Q: What does TASK give for an N vacancy near the interface of SiO2 on the polar faces of GaN (5.9 Å into the GaN from interface 2, the N face, (000-1), of GaN against SiO2) (remark: one site in one model; an unsure charge correction; the same calculation in HSE06 missed its lab check)?
A: The +3/+1 trap level above the GaN valence band edge is 0.11 eV.

Task: estimate the HISS result for C on Ga's site with added H near the interface of Al2O3 on GaN(0001) (3.3 Å into the GaN from interface 1, the Ga face, (0001), of GaN against Al2O3) (remark: one site in one model; one charge is only metastable; the passivant doesn't stay bonded at the defect; includes a wider rearrangement of the stack; involves a charge at which the stack's own anions bond to each other; the same calculation in HSE06 missed its lab check).
Answer: +5/+4 trap level above the GaN valence band edge -0.07 eV